First-principles data

## Sc/Ta co-substituted anatase TiO2 with 1 Sc and 1 Ta on the Ti sublattice per 8 f.u., lowest-energy configuration found, relaxed to zero stress, space group P-42m
DFT-LDA results
remark: not checked against measurements
calculated band-gap energy: 2.10 eV

## copper replacing aluminum at a Σ5 (310)[001] symmetrical tilt boundary in CsCl-structured RuAl, solute coverage 3.55 atoms/nm²
LAK + Landauer transport results
remark: the same calculation in r2SCAN missed its lab check on pure metals' clean boundaries; may not be converged
solute-induced increase in specific grain boundary resistance: 0.33 fΩ m²
resistance-area product: 2.90 fΩ m²
1 − T̄ (T̄ = mean electron transmission probability): 79.1 %
ballistic Landauer conductance per unit area: 0.2722 ×10¹⁵ S/m²

## pristine RuO2 (110) facet, surface O atom (bonded to 3 Ru; 2.4 Å below the surface's top heavy atom; one of 6 alike)
RPBE ΔSCF on r2SCAN+rVV10 geometries results
binding energy of the O 1s photoemission line (zero at the Fermi level, calibrated using one measured line): 529.33 eV
O 1s binding energy shift relative to the substrate peak: -0.20 eV

## amorphous InGaZnO4 quenched at 270 K/ps, In atom (bonded to 6 O; 3.90 Å from the defect) at interstitial H (charge -1; as H on metal; nearest metals Ga at 1.7 Å, Zn at 1.8 Å, Zn at 2.6 Å, In at 3.0 Å and Ga at 3.1 Å)
r²SCAN results
remark: such values missed their lab check, which had only other elements; a learned potential made the glass; usually not the lowest form at this charge
quadrupole coupling constant C_Q of ¹¹⁵In: 193 MHz
quadrupolar asymmetry parameter ηQ: 0.47

## 4H-SiC, Fe_C defect, 4H, C(k) site, q = +2, 2 unpaired electrons, off-center Fe
GGA-PBEsol results
remark: from a small supercell, whose images affect the defect strongly; rough, as it relaxed to another structure than r2SCAN's; that move may be an artifact of one k-point; sensitive to a small gap between the defect's levels
on-site force constant of Fe along the softest direction: 14.4 eV/Å²
on-site IFC of Fe (intermediate axis): 21.4 eV/Å²
maximum principal value of the onsite force-constant tensor Φii of the iron atom: 21.7 eV/Å²

## amorphous In-Ga-Zn oxide (In:Ga:Zn = 3:2:1), Zn atom (bonded to 4 O and 1 H; to 5 O without the defect; 1.93 Å from the defect) at an O vacancy holding one H (charge +1; as H on metal; the missing O was bonded to 2 In and 1 Zn; nearest metals In at 1.9 Å, Zn at 2.3 Å, In at 2.6 Å, Ga at 2.9 Å and Ga at 3.3 Å)
r²SCAN results
remark: not checked against measurements; a learned potential made the glass; includes a lasting rearrangement of the glass; without the cell's charged background, about 0.2 eV higher per unit of positive charge; with the core hole its sign may differ
Zn 1s XPS binding energy shift (initial-state approximation) referenced to the mean of all Zn sites in the defect-free film: 0.15 eV
Zn 1s BE shift (initial state only, same atom, defective minus pristine): 0.78 eV

## perovskite-phase LaAlO3, (001) layer biaxially strained by 0%, C2/c space group, pseudocubic a axis no longer than b
r2SCAN+rVV10 results
remark: not checked against measurements; its symmetry isn't settled
unit cell parameter a: 3.781 Å
b: 3.781 Å
c-axis lattice constant: 3.782 Å
cell volume per formula unit: 54.06 Å^3
mean interoctahedral B–X–B bond angle: 171.0 degrees
greatest deviation of any interaxial angle from 90°: 0.1 degrees

## an isolated pair of neutral Cu and Lu atoms, lowest electronic state found, relative to the separate atoms
scalar-relativistic LDA results
remark: not checked against measurements
E_int at R = 0.35 Å: 7343.2 eV
E_int at R = 0.4 Å: 4930.8 eV
E_int at R = 0.45 Å: 3422.8 eV
E_int at R = 0.5 Å: 2444.0 eV
E_int at R = 0.6 Å: 1307.2 eV
E_int at R = 0.7 Å: 707.7 eV

## amorphous WO3 slab model of tungsten native oxide with 4.1 OH/nm² relative to an amorphous HfO2 slab with 6.7 OH/nm², initial uptake of tetrakis(dimethylamido)hafnium after the inhibitor butanethiol (100 Pa; a layer with a one-molecule gap in each cell wherever it stays), precursor supplied at 10 Pa
transition-state theory on HSE06-D3(BJ)//r2SCAN+rVV10 (no better than guessing on published processes) results
remark: r2SCAN+rVV10 missed its lab check on sticking probabilities; first steps on ideal surfaces, not a film's selectivity; one patch of a glass that a learned potential made; the limits are for a further step that takes 1 s or no time; this approach missed its lab check on selectivity; uptake on HfO2 is rough; uptake on oxidised W is rough
lower limit of the base-10 logarithm of the rate of uptake on oxidised W relative to that on HfO2 at 350 °C: 0.0
upper estimate of the log10 relative uptake rate, surface-oxidized W versus HfO2, at 350 °C: 1.4

## F-terminated amorphous HfO2 (6.7 F nm⁻²), inhibitor layer of butanethiol (bound by BuSH + F* → C4H9S* + HF), simulation cell cross-section 1.19 nm²
optB88-vdW//r2SCAN+rVV10 results
remark: r2SCAN+rVV10 missed its lab check on layers' densities and losses; one patch of a glass that a learned potential made; sensitive to the site; the slab has a lower form; this layer may not form
differential reaction energy per molecule between coverages of 0 and 0.8 nm⁻²: -0.01 eV
differential reaction energy per molecule between coverages of 0.8 and 1.7 nm⁻²: 0.18 eV
differential reaction energy per molecule between coverages of 1.7 and 2.5 nm⁻²: 0.05 eV
differential reaction energy per molecule between coverages of 2.5 and 3.3 nm⁻²: 0.53 eV

## a-SiO2 slab with 4.1 surface OH per nm², reaction [CHO2]* + HfCp(NMe2)3 → NMe2* + [CHO2]Hf(C5H5)(NMe2)2 (HfCp(NMe2)3 = (cyclopentadienyl)tris(dimethylamido)hafnium) at a full inhibitor layer of HCOOH (bound by HCOOH + OH* → CHO2* + H2O; 4.1 per nm²), less one molecule per cell,, cell footprint 1.45 nm², gas pressure set to 10 Pa
transition-state theory on rev-vdW-DF2//r2SCAN+rVV10 results
remark: not checked against measurements; from a constrained structure, not a true saddle; one patch of a glass that a learned potential made; the slab has a lower form; with estimated vibrations
log10 of the first-order rate constant for reaction of the adsorbed species, in s⁻¹, at 250 °C: 1.9

## the gas-phase dissociative electron attachment e⁻ + GaH3(OMe2) → GaH3⁻ + Me2O
CCSD(T)//ωB97X-D3(BJ) results
remark: not checked against measurements
thermodynamic energy threshold E_thr at 0 K: 0.40 eV

## CH3C(CH)(CH3)N bound to the silicon-terminated (10-11) face of hexagonal-phase MoSi2
optB88-vdW//rev-vdW-DF2 results
remark: the same calculation in rev-vdW-DF2 missed its lab check
energy of formation from CH4(g), NH3(g) and H2(g): 2.46 eV

## a-InGaZnO (In:Ga:Zn = 5:1:6), In atom (bonded to 5 O; 3.08 Å from the defect) at interstitial H (charge -1; as a hydroxyl; nearest metals In at 2.6 Å, In at 2.7 Å, In at 2.7 Å, Zn at 2.8 Å and Ga at 2.9 Å)
LAK on r2SCAN geometries results
remark: such values missed their lab check, which had only other elements; a learned potential made the glass; metals trap two of the electrons, and in HSE06 such forms are almost never as stable as charge +1; includes a lasting rearrangement of the glass
quadrupole coupling constant C_Q of ¹¹⁵In: 287 MHz

## monoclinic (P21/c) Hf0.5Zr0.5O2 with Sc on 6.25% of the cation sites and compensating vacancies on 1.56% of the O sites, clamped to the polar phase's (001) plane at -1% biaxial strain, in its own lowest orientation, one quasi-random Hf15Zr15Sc2O63 cell
HSE06 on r2SCAN+rVV10 geometries results
remark: not checked against measurements
ΔE vs. polar Pca21 film: -51.5 meV per formula unit

## a-Si3N4 with an areal density of 4.3 per nm² for NH2 and 4.3 per nm² for NH, reaction N-H* + Hf(MeCp)2Me(OMe) → N-Hf(MeCp)2(OMe)* + CH4 (Hf(MeCp)2Me(OMe) = methoxo(methyl)bis(methylcyclopentadienyl)hafnium) at a full inhibitor layer of acetic acid (bound by AcOH + NH2* → C2H3O2* + NH3; 4.3 per nm²), simulation cell cross-section 1.16 nm²
r2SCAN+rVV10 results
remark: a spectator ligand has slipped on or left its metal; one patch of a glass that a learned potential made; the slab has a lower form
Bader charge of the reacting N atom at the transition state: -2.11 e
Bader charge of the reacting H atom at the transition state: 0.35 e
Bader charge of the reacting Hf atom at the transition state: 2.37 e
Bader charge of the reacting C atom at the transition state: -0.48 e